Relaxed structures from a DFT study of Sc on Zn's site in MgZn7Se8 (F-43m)

They can include metastable forms and reference structures, such as a clean host or a free molecule. Learned potentials proposed many of the starting structures, and made any amorphous part.

A periodic cell (Mg4ScSe32Zn27, charge +1), relaxed in r2SCAN:
64
Lattice="0 11.4043 0 -11.4043 0 0 0 0 11.4043" pbc="T T T"
Zn -2.845 2.84 0
Zn -2.848 8.557 0.001
Se -4.269 1.415 1.415
Se -7.158 4.245 1.442
Se -1.414 4.27 1.411
Se -9.989 7.136 1.413
Se -4.244 7.162 1.45
Se -7.135 9.989 1.409
Se -1.456 9.951 1.448
Se -9.948 1.459 1.454
Zn -8.563 -0.001 2.84
Zn -5.738 2.8 2.801
Zn -0.001 2.845 2.845
Zn -8.607 5.663 2.798
Zn -2.809 5.725 2.8
Zn -5.682 8.597 2.804
Zn -0.01 8.558 2.842
Zn -2.848 11.396 2.844
Se -7.165 1.446 4.237
Se -9.954 4.237 4.241
Se -4.213 4.202 4.208
Se -7.204 7.19 4.207
Se -1.456 7.161 4.238
Se -4.244 9.948 4.241
Se -1.418 1.416 4.265
Se -9.989 9.987 4.262
Mg -5.698 0.003 5.695
Zn 0.001 0 5.699
Zn -8.595 2.802 5.673
Zn -2.804 2.799 5.734
Mg -11.402 5.705 5.693
Sc -5.682 5.724 5.675
Zn -8.606 8.601 5.732
Zn -2.808 8.595 5.678
Se -9.984 1.418 7.133
Se -1.415 9.989 7.13
Se -4.244 1.45 7.161
Se -7.17 4.233 7.165
Se -1.446 4.245 7.154
Se -9.955 7.161 7.159
Se -4.213 7.188 7.199
Se -7.157 9.956 7.153
Zn -5.676 2.809 8.595
Zn -0.004 2.843 8.556
Zn -8.598 5.725 8.589
Zn -2.803 5.663 8.602
Zn -5.739 8.597 8.6
Zn 0 8.556 8.556
Zn -8.558 11.399 8.556
Zn -2.849 11.403 8.555
Se -1.46 1.456 9.941
Se -7.166 7.158 9.949
Se -9.945 9.943 9.942
Se -7.135 1.42 9.979
Se -4.242 4.238 9.954
Se -9.985 4.267 9.979
Se -1.417 7.136 9.983
Se -4.27 9.986 9.982
Mg -11.401 0.003 11.396
Zn -5.702 0.001 11.4
Zn -8.56 2.843 11.402
Mg -5.699 5.705 11.397
Zn 0.001 5.701 11.399
Zn -8.56 8.555 11.4

A periodic cell (Mg4ScSe32Zn27, charge -1), relaxed in r2SCAN:
64
Lattice="0 11.4043 0 -11.4043 0 0 0 0 11.4043" pbc="T T T"
Mg -5.741 5.72 0.006
Zn 0 5.791 0.036
Zn -8.682 8.529 0.041
Se -4.223 1.352 1.339
Se -7.137 4.17 1.402
Se -1.449 4.283 1.373
Se -1.467 9.919 1.424
Se -7.17 9.986 1.388
Se -9.991 1.438 1.45
Se -9.954 7.071 1.459
Se -4.262 7.171 1.462
Zn -5.686 2.731 2.736
Zn -0.088 2.822 2.813
Zn -2.817 5.71 2.819
Zn -11.375 8.494 2.764
Zn -5.689 8.648 2.803
Zn -8.599 11.37 2.845
Zn -2.837 11.369 2.822
Zn -7.84 5.021 3.582
Se -7.138 1.389 4.178
Se -4.195 4.151 4.17
Se -10.147 4.26 4.16
Se -1.483 7.189 4.226
Se -7.199 7.383 4.232
Se -4.244 9.98 4.238
Se -1.452 1.382 4.262
Se -10.052 9.992 4.265
Zn -8.152 3.315 5.324
Sc -5.958 5.529 5.565
Zn -11.369 0.066 5.739
Zn -2.806 2.81 5.712
Mg -0.039 5.716 5.687
Zn -2.872 8.563 5.68
Zn -8.633 8.655 5.739
Mg -5.725 11.397 5.715
Se -9.898 1.523 7.019
Se -4.303 7.127 7.102
Se -1.432 9.992 7.095
Se -4.264 1.47 7.171
Se -1.48 4.25 7.163
Se -9.969 7.164 7.164
Se -7.196 9.982 7.193
Se -7.186 4.22 7.433
Zn -8.654 0.066 8.512
Zn -11.367 2.809 8.477
Zn -2.879 5.706 8.537
Zn -5.747 8.537 8.535
Zn -0.039 8.571 8.545
Zn -2.866 11.381 8.531
Zn -5.673 2.767 8.698
Zn -8.662 5.75 8.684
Se -1.466 1.457 9.889
Se -9.976 9.956 9.916
Se -4.303 9.96 9.942
Se -7.178 1.378 10.011
Se -10.063 4.263 10.01
Se -4.241 4.26 9.972
Se -1.46 7.139 9.953
Se -7.201 7.204 9.976
Zn -8.607 2.835 11.401
Zn -2.829 2.848 11.368
Zn -2.88 8.551 11.376
Zn -5.733 11.362 11.383
Mg -0.035 11.398 11.37

A periodic cell (Mg4ScSe32Zn27, net moment 1 μB), relaxed in r2SCAN with forces of up to 0.17 eV/Å left:
64
Lattice="0 11.4043 0 -11.4043 0 0 0 0 11.4043" pbc="T T T"
Zn -8.566 2.84 0.003
Se -4.279 1.392 1.397
Se -7.163 4.236 1.448
Se -1.426 4.258 1.401
Se -10.013 7.123 1.396
Se -1.458 9.939 1.437
Se -7.147 9.991 1.393
Se -9.951 1.454 1.459
Se -4.237 7.158 1.459
Zn -5.704 2.803 2.809
Zn -0.018 2.835 2.842
Zn -8.601 5.684 2.803
Zn -2.819 5.693 2.824
Zn -0.022 8.544 2.837
Zn -5.689 8.604 2.797
Zn -8.575 11.383 2.845
Zn -2.853 11.382 2.829
Se -7.25 7.262 4.143
Se -7.174 1.442 4.223
Se -9.957 4.229 4.232
Se -4.186 4.16 4.182
Se -1.466 7.16 4.238
Se -4.238 9.946 4.237
Se -1.424 1.398 4.254
Se -10.016 9.986 4.263
Mg -5.701 0.003 5.697
Zn -8.599 2.794 5.685
Zn -2.816 2.807 5.704
Sc -5.738 5.712 5.67
Mg -0.002 5.705 5.696
Zn -8.603 8.597 5.71
Zn -2.81 8.59 5.709
Zn -0.025 11.393 5.689
Se -10.008 1.398 7.121
Se -1.411 10 7.145
Se -4.235 1.449 7.17
Se -7.239 4.154 7.22
Se -1.46 4.242 7.156
Se -9.951 7.163 7.168
Se -4.186 7.222 7.208
Se -7.163 9.95 7.161
Zn -0.013 2.835 8.54
Zn -8.569 11.396 8.543
Zn -5.7 2.807 8.592
Zn -8.59 5.702 8.59
Zn -2.826 5.689 8.582
Zn -5.701 8.585 8.586
Zn -0.011 8.551 8.555
Zn -2.859 11.388 8.567
Se -1.46 1.449 9.937
Se -4.239 4.234 9.947
Se -7.165 7.163 9.94
Se -9.954 9.94 9.938
Se -7.149 1.405 9.985
Se -10 4.258 9.981
Se -1.423 7.133 9.984
Se -4.277 9.989 9.998
Mg -11.402 0.001 11.397
Zn -2.856 2.822 11.396
Mg -5.7 5.703 11.398
Zn -0.022 5.686 11.388
Zn -8.574 8.54 11.394
Zn -2.858 8.546 11.402
Zn -5.72 11.396 11.39

A periodic cell (Mg4ScSe32Zn27, charge +1), relaxed in r2SCAN:
64
Lattice="0 11.4043 0 -11.4043 0 0 0 0 11.4043" pbc="T T T"
Se -1.511 4.356 1.346
Se -9.877 1.407 1.414
Se -4.285 1.426 1.425
Se -9.977 7.139 1.422
Se -4.256 7.177 1.449
Se -7.121 9.971 1.418
Se -7.154 4.248 1.454
Se -1.454 9.948 1.454
Sc -0.017 2.873 2.827
Zn -8.508 5.75 2.822
Zn -2.896 11.358 2.826
Zn -5.705 2.852 2.851
Zn -2.908 5.754 2.882
Zn -5.703 8.556 2.851
Zn -0.006 8.553 2.851
Zn -8.508 11.348 2.89
Se -7.157 1.46 4.242
Se -1.458 7.163 4.242
Se -1.479 1.374 4.329
Se -9.88 4.283 4.294
Se -4.284 4.278 4.276
Se -7.118 7.14 4.279
Se -4.252 9.935 4.252
Se -9.978 9.967 4.279
Mg -5.698 0 5.703
Zn -2.895 2.877 5.748
Zn -5.703 5.707 5.707
Mg -0.012 5.735 5.73
Zn -2.856 8.547 5.707
Zn -8.546 8.553 5.713
Zn -11.379 11.359 5.748
Zn -8.51 2.809 5.759
Se -9.978 1.422 7.141
Se -7.121 4.283 7.134
Se -4.277 7.129 7.128
Se -1.435 9.971 7.135
Se -4.251 1.452 7.171
Se -1.453 4.248 7.159
Se -9.937 7.167 7.165
Se -7.153 9.949 7.156
Zn -5.703 2.853 8.549
Zn -2.853 5.704 8.548
Zn -11.398 8.556 8.549
Zn -0.006 2.852 8.554
Zn -8.549 5.71 8.554
Zn -5.704 8.554 8.553
Zn -8.544 11.391 8.555
Zn -2.855 11.401 8.558
Se -1.458 1.461 9.943
Se -4.257 4.254 9.929
Se -7.159 7.163 9.942
Se -9.936 9.939 9.939
Se -7.117 1.423 9.965
Se -9.977 4.281 9.967
Se -1.432 7.147 9.96
Se -4.276 9.98 9.976
Zn -2.911 2.82 11.352
Zn -8.506 2.883 11.352
Mg -5.703 5.711 11.397
Zn -11.379 5.758 11.351
Zn -8.548 8.551 11.396
Zn -2.854 8.559 11.402
Zn -5.703 11.4 11.399
Mg -0.012 11.375 11.368

A periodic cell (Mg4ScSe32Zn27, charge -1), relaxed in r2SCAN:
64
Lattice="0 11.4043 0 -11.4043 0 0 0 0 11.4043" pbc="T T T"
Mg -0.077 0.017 0.02
Zn -2.265 2.318 0.537
Se -9.799 1.365 1.381
Se -4.453 1.418 1.385
Se -7.18 4.263 1.446
Se -1.501 4.53 1.371
Se -9.98 7.14 1.427
Se -4.332 7.168 1.442
Se -1.446 9.83 1.415
Se -7.144 9.926 1.423
Zn -2.231 0.584 2.268
Sc -0.233 2.687 2.673
Zn -5.751 2.831 2.838
Zn -8.575 5.694 2.842
Zn -2.959 5.804 2.896
Zn -0.029 8.515 2.877
Zn -5.674 8.596 2.926
Zn -8.496 11.335 2.888
Se -4.165 10.004 4.142
Se -9.97 4.207 4.22
Se -7.178 1.444 4.271
Se -4.319 4.276 4.275
Se -7.155 7.124 4.274
Se -1.495 7.164 4.284
Se -10.001 9.966 4.289
Se -1.476 1.37 4.527
Mg -5.664 11.322 5.634
Zn -8.575 2.831 5.705
Zn -5.74 5.709 5.716
Mg -0.014 5.683 5.687
Zn -8.573 8.528 5.717
Zn -2.967 8.595 5.661
Zn -2.954 2.884 5.794
Zn -11.379 11.327 5.819
Se -7.159 4.274 7.122
Se -4.306 7.121 7.125
Se -7.182 9.942 7.145
Se -1.477 9.934 7.141
Se -9.975 1.425 7.15
Se -4.333 1.438 7.162
Se -1.491 4.274 7.159
Se -9.986 7.158 7.159
Zn -0.03 2.869 8.52
Zn -8.574 5.71 8.528
Zn -5.74 8.533 8.535
Zn -2.913 11.387 8.514
Zn -5.68 2.913 8.591
Zn -2.956 5.652 8.592
Zn -0.038 8.56 8.564
Zn -8.572 11.384 8.566
Se -1.45 1.411 9.824
Se -7.143 1.424 9.933
Se -7.185 7.143 9.937
Se -1.474 7.138 9.938
Se -9.974 9.941 9.945
Se -4.184 4.151 9.995
Se -10 4.286 9.963
Se -4.318 9.967 9.96
Zn -8.504 2.879 11.344
Mg -5.672 5.635 11.328
Zn -11.384 5.802 11.331
Zn -2.912 8.52 11.386
Zn -8.578 8.552 11.385
Zn -5.771 11.377 11.383

A periodic cell (Mg4ScSe32Zn27, atomic moments summing to 0.7 μB), relaxed in r2SCAN:
64
Lattice="0 11.4043 0 -11.4043 0 0 0 0 11.4043" pbc="T T T"
Se -1.539 4.37 1.344
Se -9.845 1.38 1.396
Se -4.288 1.428 1.42
Se -7.147 4.249 1.444
Se -9.977 7.137 1.417
Se -4.262 7.198 1.45
Se -7.112 9.966 1.419
Se -1.451 9.952 1.453
Zn -8.505 5.745 2.834
Zn -2.891 5.745 2.848
Zn -2.9 11.358 2.839
Zn -5.702 2.864 2.857
Sc -0.025 2.852 2.853
Zn -5.712 8.561 2.854
Zn 0 8.558 2.855
Zn -8.514 11.371 2.861
Se -7.151 1.464 4.25
Se -1.455 7.162 4.244
Se -9.838 4.334 4.295
Se -4.277 4.29 4.284
Se -7.107 7.151 4.286
Se -4.256 9.919 4.258
Se -9.97 9.98 4.284
Se -1.543 1.319 4.357
Mg -5.687 0.009 5.7
Zn -2.89 2.847 5.732
Zn -8.525 2.856 5.728
Mg -11.384 5.725 5.707
Zn -5.699 5.716 5.716
Zn -2.84 8.547 5.718
Zn -8.541 8.559 5.717
Zn -0.002 11.377 5.728
Se -9.982 1.438 7.117
Se -1.447 4.244 7.136
Se -7.123 4.294 7.14
Se -4.268 7.133 7.137
Se -4.257 1.457 7.19
Se -9.933 7.172 7.173
Se -7.146 9.956 7.161
Se -1.425 9.974 7.151
Zn -8.542 0.013 8.536
Zn -5.717 2.866 8.546
Zn -2.828 5.703 8.538
Zn -2.837 0.014 8.574
Zn -0.007 2.862 8.552
Zn -8.55 5.713 8.57
Zn -11.383 8.567 8.556
Zn -5.692 8.565 8.56
Se -4.254 4.256 9.911
Se -7.151 7.169 9.945
Se -9.927 9.956 9.931
Se -7.114 1.431 9.957
Se -1.45 1.476 9.961
Se -9.978 4.28 9.984
Se -1.417 7.148 9.955
Se -4.266 9.991 9.979
Zn -5.711 0 11.395
Zn -8.523 2.853 11.377
Zn -2.894 2.857 11.377
Mg -5.685 5.709 11.397
Zn -0.006 5.727 11.385
Zn -8.55 8.559 11.395
Zn -2.839 8.562 11.396
Mg -11.391 11.398 11.389

A periodic cell (Mg8ScSe64Zn55, charge +1), relaxed in r2SCAN:
128
Lattice="-11.4043 0 11.4043 0 11.4043 11.4043 -11.4043 11.4043 0" pbc="T T T"
Zn -2.84 2.838 0.013
Mg -5.701 5.698 0.016
Zn -8.564 8.561 0.012
Zn -2.845 0.008 2.845
Zn -0.013 2.838 2.841
Zn -11.397 8.559 2.845
Zn -8.565 11.392 2.842
Zn -5.703 2.854 2.856
Zn -8.551 5.703 2.855
Zn -2.856 5.702 2.856
Zn -5.704 8.549 2.855
Se -4.277 4.274 4.278
Se -7.129 7.125 4.278
Se -9.977 9.972 4.278
Se -12.834 12.829 4.279
Mg -5.703 0.011 5.704
Zn -8.551 2.854 5.704
Zn -2.856 2.854 5.703
Mg -11.39 5.698 5.704
Zn -5.704 5.702 5.703
Mg -0.015 5.698 5.702
Zn -8.551 8.549 5.703
Zn -2.855 8.549 5.704
Zn -14.203 8.606 5.673
Zn -11.406 11.403 5.691
Mg -5.702 11.386 5.703
Zn -8.607 14.201 5.668
Se -7.129 4.274 7.129
Se -4.278 7.125 7.129
Se -12.82 9.987 7.139
Se -9.991 12.816 7.135
Se -9.944 7.158 7.162
Se -7.162 9.94 7.162
Se -15.65 12.863 7.161
Se -12.868 15.645 7.162
Zn -8.565 0.01 8.564
Zn -11.394 2.839 8.566
Zn -5.704 2.854 8.55
Zn -14.203 5.671 8.608
Zn -8.551 5.701 8.551
Zn -2.856 5.703 8.55
Zn -5.703 8.549 8.551
Zn -17.141 8.607 8.608
Zn -11.393 8.55 8.553
Zn -0.013 8.562 8.564
Zn -14.259 11.417 8.553
Zn -8.551 11.394 8.551
Zn -2.842 11.393 8.565
Zn -5.669 14.203 8.607
Zn -11.417 14.258 8.551
Zn -8.607 17.143 8.606
Se -7.161 7.158 9.945
Se -9.946 9.946 9.946
Se -12.861 12.86 9.948
Se -15.649 15.645 9.943
Se -9.976 4.274 9.977
Se -12.818 7.134 9.992
Se -15.673 9.987 9.99
Se -4.278 9.973 9.977
Se -18.533 12.829 9.977
Se -7.134 12.817 9.991
Se -9.99 15.673 9.989
Se -12.834 18.529 9.978
Zn -8.566 2.839 11.394
Zn -11.406 5.688 11.406
Mg -5.703 5.698 11.39
Zn -14.259 8.551 11.418
Zn -8.553 8.55 11.392
Zn -2.845 8.56 11.397
Zn -17.121 11.402 11.405
Mg -11.404 11.402 11.405
Zn -5.691 11.404 11.406
Zn -14.259 14.256 11.392
Zn -8.552 14.259 11.416
Zn -11.405 17.118 11.404
Mg -11.406 22.801 11.407
Se -12.834 4.273 12.835
Se -9.991 7.134 12.819
Se -18.533 9.972 12.834
Se -7.138 9.987 12.82
Se -15.675 12.815 12.818
Se -4.278 12.829 12.835
Se -12.819 15.67 12.818
Se -9.978 18.528 12.834
Se -15.649 7.158 12.867
Se -12.864 9.945 12.863
Se -21.353 12.858 12.862
Se -9.948 12.861 12.861
Se -18.569 15.643 12.853
Se -7.162 15.646 12.867
Se -15.65 18.563 12.854
Se -12.866 21.345 12.866
Zn -8.607 5.671 14.203
Zn -5.674 8.606 14.203
Zn -17.141 14.2 14.201
Zn -14.201 17.14 14.2
Zn -11.419 8.551 14.258
Zn -14.259 11.393 14.258
Zn -8.554 11.418 14.258
Zn -11.393 14.257 14.258
Se -12.866 7.158 15.65
Se -15.648 9.94 15.648
Se -18.566 12.849 15.648
Se -21.361 15.643 15.645
Se -15.613 15.613 15.613
Se -9.943 15.645 15.649
Se -18.591 18.59 15.626
Se -15.648 21.356 15.648
Se -9.992 9.988 15.672
Se -12.818 12.815 15.674
Se -7.161 12.863 15.65
Se -12.854 18.562 15.651
Zn -8.609 8.608 17.139
Zn -11.406 11.403 17.12
Zn -14.201 14.201 17.141
Sc -17.103 17.092 17.107
Se -12.834 9.973 18.533
Se -9.977 12.83 18.533
Se -15.647 12.85 18.567
Se -18.601 15.615 18.599
Se -12.853 15.643 18.57
Se -21.363 18.565 18.565
Se -15.623 18.592 18.592
Se -18.569 21.359 18.568
Se -12.861 12.857 21.354
Se -15.644 15.643 21.362
Se -18.565 18.564 21.363
Se -21.351 21.346 21.351

A periodic cell (Mg8ScSe64Zn55, net moment 1 μB), relaxed in r2SCAN:
128
Lattice="-11.4043 0 11.4043 0 11.4043 11.4043 -11.4043 11.4043 0" pbc="T T T"
Mg -5.699 5.702 0.006
Mg -11.401 11.403 0.002
Zn -2.843 0.011 2.849
Zn -8.553 11.402 2.849
Zn -5.699 2.855 2.854
Zn -8.549 5.706 2.854
Zn -11.399 8.556 2.852
Se -4.272 4.278 4.279
Se -7.124 7.13 4.279
Se -9.975 9.978 4.278
Se -12.824 12.835 4.277
Mg -5.698 0.004 5.704
Zn -8.549 2.854 5.705
Zn -2.848 2.855 5.705
Mg -11.397 5.702 5.705
Zn -5.699 5.705 5.705
Zn -14.211 8.6 5.707
Zn -8.55 8.556 5.705
Zn -11.402 11.407 5.698
Mg -5.699 11.399 5.704
Zn -8.591 14.213 5.703
Mg -11.402 17.106 5.703
Se -7.124 4.277 7.132
Se -4.272 7.13 7.131
Se -12.808 10.002 7.141
Se -9.995 12.809 7.139
Se -9.942 7.163 7.164
Se -7.159 9.945 7.165
Se -15.644 12.866 7.163
Se -12.86 15.649 7.164
Zn -8.552 0.01 8.56
Zn -11.4 2.855 8.559
Zn -5.698 2.855 8.555
Zn -14.227 5.701 8.579
Zn -8.549 5.706 8.556
Zn -2.848 5.706 8.555
Zn -17.104 8.6 8.591
Zn -11.397 8.556 8.556
Zn -5.699 8.556 8.556
Zn -14.25 11.418 8.559
Zn -8.551 11.4 8.557
Zn -2.846 11.403 8.56
Zn -5.697 14.22 8.59
Zn -11.405 14.259 8.556
Zn -8.583 17.122 8.586
Zn -11.403 19.96 8.557
Se -7.156 7.163 9.95
Se -9.942 9.945 9.949
Se -15.642 15.649 9.947
Se -9.973 4.277 9.982
Se -12.818 7.133 9.989
Se -15.668 10 9.998
Se -4.271 9.977 9.983
Se -18.529 12.835 9.983
Se -7.132 12.814 9.996
Se -12.856 12.869 9.952
Se -9.987 15.68 9.993
Se -12.827 18.534 9.982
Zn -14.251 2.855 11.406
Zn -8.551 2.855 11.407
Zn -11.405 5.7 11.403
Zn -19.954 8.554 11.406
Zn -14.252 8.556 11.41
Zn -8.549 8.557 11.403
Zn -17.11 11.407 11.406
Mg -11.401 11.405 11.406
Zn -5.691 11.411 11.403
Zn -14.252 14.259 11.405
Zn -8.55 14.26 11.41
Mg -17.103 17.106 11.405
Zn -11.402 17.114 11.409
Zn -14.251 19.96 11.407
Se -12.828 4.278 12.832
Se -9.991 7.135 12.817
Se -18.53 9.976 12.831
Se -7.133 10.004 12.813
Se -15.67 12.811 12.816
Se -4.271 12.835 12.831
Se -12.816 15.68 12.824
Se -9.974 18.534 12.833
Se -15.644 7.163 12.864
Se -12.859 9.945 12.864
Se -21.347 12.864 12.864
Se -9.945 12.868 12.862
Se -18.561 15.649 12.868
Se -7.159 15.649 12.867
Se -15.649 18.569 12.866
Se -12.86 21.35 12.867
Zn -8.583 5.703 14.223
Zn -5.695 8.606 14.217
Zn -17.106 14.216 14.22
Zn -14.22 17.123 14.229
Zn -11.402 2.855 14.254
Zn -14.253 5.706 14.258
Zn -17.103 8.555 14.257
Zn -11.406 8.558 14.258
Zn -14.249 11.4 14.257
Zn -8.553 11.419 14.256
Zn -11.398 14.257 14.259
Se -15.642 9.945 15.648
Se -18.564 12.856 15.648
Se -21.344 15.649 15.648
Se -15.588 15.586 15.598
Se -9.94 15.648 15.65
Se -18.621 18.643 15.597
Se -15.638 21.361 15.645
Se -12.858 7.163 15.65
Se -9.999 10.007 15.673
Se -12.811 12.812 15.677
Se -7.156 12.866 15.651
Se -12.856 18.569 15.653
Zn -14.251 8.555 17.109
Zn -8.595 8.609 17.11
Zn -11.405 11.411 17.118
Zn -14.215 14.218 17.115
Sc -17.112 17.104 17.1
Se -12.827 9.978 18.538
Se -9.976 12.834 18.538
Se -15.644 12.856 18.57
Se -18.621 15.586 18.619
Se -12.859 15.648 18.569
Se -21.349 18.571 18.563
Se -15.6 18.633 18.609
Se -18.567 21.361 18.572
Se -15.645 15.649 21.349
Se -12.859 12.865 21.353
Se -18.558 18.567 21.351
Se -21.345 21.351 21.351

A periodic cell (Mg4ScSe32Zn27, charge +1), relaxed in HSE06 with forces of up to 0.10 eV/Å left:
64
Lattice="0 11.4043 0 -11.4043 0 0 0 0 11.4043" pbc="T T T"
Zn -2.847 8.557 0.002
Se -4.27 1.414 1.414
Se -7.157 4.248 1.445
Se -1.414 4.268 1.41
Se -9.989 7.134 1.413
Se -7.136 9.989 1.409
Se -1.453 9.951 1.448
Se -9.949 1.456 1.45
Se -4.247 7.158 1.45
Zn -5.735 2.801 2.8
Zn -0.002 2.843 2.844
Zn -8.605 5.668 2.799
Zn -2.806 5.722 2.799
Zn -5.684 8.599 2.801
Zn -0.008 8.556 2.842
Zn -8.563 11.402 2.842
Zn -2.848 11.396 2.844
Se -7.16 1.449 4.241
Se -9.954 4.243 4.243
Se -4.224 4.217 4.219
Se -7.188 7.18 4.218
Se -1.456 7.157 4.242
Se -4.247 9.948 4.243
Se -1.418 1.415 4.265
Se -9.99 9.986 4.264
Mg -5.7 0.001 5.695
Zn 0.001 0 5.699
Zn -8.596 2.805 5.675
Zn -2.804 2.8 5.73
Mg -11.402 5.704 5.694
Sc -5.687 5.717 5.683
Zn -8.605 8.6 5.729
Zn -2.805 8.598 5.679
Se -9.984 1.419 7.131
Se -1.414 9.989 7.131
Se -4.247 1.45 7.156
Se -7.165 4.237 7.16
Se -1.449 4.248 7.151
Se -9.954 7.158 7.154
Se -4.223 7.179 7.184
Se -7.156 9.954 7.15
Zn -5.679 2.808 8.593
Zn -0.002 2.844 8.554
Zn -8.597 5.723 8.59
Zn -2.803 5.668 8.6
Zn -5.736 8.598 8.599
Zn -0.001 8.556 8.557
Zn -8.558 11.4 8.554
Zn -2.849 11.402 8.557
Se -1.455 1.455 9.943
Se -7.161 7.156 9.949
Se -9.948 9.948 9.944
Se -7.135 1.42 9.979
Se -4.246 4.243 9.951
Se -9.984 4.269 9.979
Se -1.418 7.134 9.984
Se -4.27 9.985 9.983
Mg -11.401 0.002 11.397
Zn -5.703 0 11.399
Zn -8.559 2.845 11.401
Zn -2.847 2.841 11.403
Mg -5.7 5.704 11.398
Zn 0.001 5.701 11.399
Zn -8.562 8.555 11.401

A periodic cell (Mg4ScSe32Zn27, net moment 1 μB), relaxed in HSE06:
64
Lattice="0 11.4043 0 -11.4043 0 0 0 0 11.4043" pbc="T T T"
Zn -8.553 2.849 0.001
Zn -2.853 8.552 0.003
Se -4.27 1.412 1.407
Se -9.946 1.453 1.449
Se -1.404 4.262 1.398
Se -9.999 7.138 1.4
Se -7.134 9.99 1.407
Se -1.456 9.953 1.446
Se -7.157 4.248 1.451
Se -4.245 7.158 1.456
Zn -8.555 -0.001 2.846
Zn -5.706 2.82 2.817
Zn -0.001 2.842 2.842
Zn -8.596 5.702 2.81
Zn -2.809 5.696 2.806
Zn -5.711 8.575 2.824
Zn -0.008 8.556 2.841
Zn -2.854 11.395 2.845
Se -7.161 1.457 4.24
Se -9.955 4.239 4.234
Se -4.169 4.184 4.175
Se -7.238 7.21 4.188
Se -1.453 7.161 4.237
Se -4.247 9.943 4.241
Se -1.408 1.404 4.26
Se -9.998 9.997 4.259
Mg -5.7 0.003 5.695
Zn 0.001 -0.001 5.694
Zn -8.598 2.811 5.7
Zn -2.811 2.813 5.694
Mg -11.4 5.704 5.695
Sc -5.691 5.702 5.697
Zn -8.595 8.589 5.696
Zn -2.809 8.592 5.702
Se -9.997 1.405 7.135
Se -7.156 9.948 7.149
Se -1.403 10.001 7.135
Se -4.245 1.46 7.154
Se -7.236 4.186 7.211
Se -1.45 4.245 7.153
Se -9.954 7.164 7.159
Se -4.168 7.224 7.215
Zn -2.854 0.002 8.549
Zn -8.553 11.397 8.549
Zn -5.707 2.821 8.578
Zn -0.007 2.845 8.551
Zn -8.597 5.697 8.587
Zn -2.811 5.704 8.586
Zn -5.706 8.581 8.578
Zn 0 8.555 8.555
Se -1.46 1.455 9.943
Se -4.246 4.246 9.94
Se -7.161 7.157 9.942
Se -9.945 9.948 9.944
Se -7.135 1.412 9.986
Se -9.997 4.262 9.992
Se -1.407 7.138 9.995
Se -4.269 9.991 9.986
Mg -11.403 0.003 11.394
Zn -2.855 2.848 11.396
Mg -5.7 5.704 11.399
Zn 0 5.7 11.399
Zn -8.555 8.551 11.398
Zn -5.703 11.402 11.4

A periodic cell (Mg4ScSe32Zn27, charge -1), relaxed in HSE06:
64
Lattice="0 11.4043 0 -11.4043 0 0 0 0 11.4043" pbc="T T T"
Mg -5.737 5.723 0.002
Zn -11.4 5.785 0.047
Zn -8.685 8.531 0.042
Se -4.226 1.352 1.341
Se -9.996 1.431 1.446
Se -7.13 4.174 1.39
Se -1.455 4.282 1.377
Se -1.464 9.925 1.428
Se -7.176 9.988 1.384
Se -9.934 7.056 1.474
Se -4.267 7.17 1.459
Zn -5.685 2.734 2.74
Zn -0.088 2.82 2.812
Zn -2.825 5.707 2.821
Zn -11.375 8.488 2.765
Zn -5.69 8.653 2.798
Zn -8.601 11.371 2.848
Zn -2.837 11.373 2.83
Zn -7.865 5.034 3.557
Se -7.136 1.388 4.182
Se -4.206 4.162 4.175
Se -10.148 4.255 4.172
Se -1.486 7.184 4.228
Se -7.193 7.38 4.229
Se -4.243 9.979 4.248
Se -1.45 1.385 4.27
Se -10.059 9.992 4.261
Zn -8.145 3.313 5.34
Sc -5.976 5.516 5.559
Zn -11.365 0.068 5.747
Zn -2.814 2.817 5.712
Mg -0.04 5.719 5.687
Zn -2.871 8.559 5.694
Zn -8.636 8.657 5.736
Mg -5.727 11.398 5.711
Se -9.882 1.539 7.003
Se -4.321 7.111 7.088
Se -1.433 9.993 7.103
Se -4.264 1.458 7.167
Se -1.474 4.251 7.161
Se -9.973 7.162 7.16
Se -7.192 9.983 7.188
Se -7.175 4.229 7.441
Zn -8.651 0.072 8.498
Zn -11.355 2.806 8.47
Zn -2.883 5.704 8.532
Zn -5.746 8.535 8.532
Zn -0.041 8.566 8.548
Zn -2.859 11.386 8.541
Zn -5.665 2.767 8.695
Zn -8.66 5.751 8.684
Se -1.452 1.46 9.893
Se -9.975 9.963 9.911
Se -4.297 9.954 9.942
Se -7.181 1.384 10.006
Se -10.065 4.267 10.008
Se -4.242 4.266 9.975
Se -1.46 7.128 9.953
Se -7.197 7.203 9.982
Zn -8.616 2.842 11.4
Zn -2.832 2.846 11.366
Zn -2.871 8.547 11.382
Zn -5.733 11.362 11.377
Mg -0.033 11.394 11.368
